At the PBEsol on HSE06 geometries level, interstitial H (charge +1; 2.1 Å into the amorphous Al2O3 from the interface at the N face (000-1) of GaN; nearest its centre are H at 0.0 Å, O at 1.0 Å and O at 1.6 Å) in a stack of Al2O3 on GaN(0001) (remark: atoms' shifts narrowly missed their lab check; one small model of the interface; the glass has partly ordered; includes a wider rearrangement of the stack) shows an initial-state shift in the 1s binding energy of one oxygen atom caused by the defect centered 1.0 Å away of 1.50 eV, an initial-state shift in the 1s binding energy of one oxygen atom caused by the defect centered 1.6 Å away of 1.34 eV, an initial-state ΔBE(Al 2p) due to the defect (avg. of 2 atoms, 2.3 Å from defect center) of 0.41 eV, an initial-state shift in the 2p binding energy of one aluminum atom caused by the defect centered 2.5 Å away of 0.75 eV, an initial-state shift in the 2p binding energy of one aluminum atom caused by the defect centered 2.7 Å away of 0.75 eV and an initial-state shift in the 1s binding energy of one oxygen atom caused by the defect centered 2.7 Å away of 0.90 eV.

At the PBEsol ΔSCF on r²SCAN+rVV10 geometries level, a C atom (bonded to 2 H and 2 C; one of 2 alike) of intact adsorbed BuSH on pristine Mo(110) (coverage 0.89 per nm²) (remark: not checked against measurements; at best metastable, as a reacted form is lower; the hole is probably overscreened in this small cell; a charge-transfer final state, so the main line may lie higher) shows a core-level C 1s binding-energy shift (relative to C bonded to 2 H and 2 C in gaseous BuSH, the lower in binding energy of 2 such, after adding the adsorbate-free surface's work function) of -0.87 eV.

At the RPBE//rev-vdW-DF2 level, the dissociation of adsorbed SiH4 into adsorbed SiH3 and H on W-covered, Si-terminated tetragonal WSi2(112) (18.5 W nm⁻²) (1.24 nm² cell) (remark: not checked against measurements; an adsorbed state may be short-lived; it may split as it lands; the layer is metastable) shows an energy change of the surface reaction, each species adsorbed on its own of -1.00 eV.

At the RPBE level, a lone Co adatom at a step of Ni(100) whose edge runs along a close-packed row shows a d_NN(Ni) at the step foot of 2.34 Å, an AIM atomic charge at the step's foot of 0.17 e and an unsigned Hirshfeld atomic spin moment at the foot of the step of 2.10 Bohr magnetons.